DFT results

[r²SCAN ΔSCF on r²SCAN+rVV10 geometries] hydroxyl-terminated wurtzite ZnO(0001) with bridging OH at a surface density of 5.6 nm⁻², surface O atom (bonded to H and Zn; accepting an H bond from O; 0.6 Å above the adsorbate-free surface's top heavy atom) beside the adsorbed product of the step O-H* + HfCl4 → O-HfCl3* + HCl, adsorbed at a surface density of 0.92 × 10¹⁴ per cm² (remark: its lab check passed, but had no case like this; the slab has an unscreened polarization field; the product may have lower forms): final-state contribution to the O 1s core-level shift relative to the substrate peak = 1.34 eV
[r²SCAN ΔSCF] alpha-quartz SiO2 [P3221], Ge on Si's site next to a vacancy of O, charge +2, atom: O with 1 Si at 1.68 Å and 1 Ge at 1.69 Å, 1.7 Å from the defect (remark: such values missed their lab check): screening contribution to the O 1s binding-energy shift with respect to the pristine crystal = -0.66 eV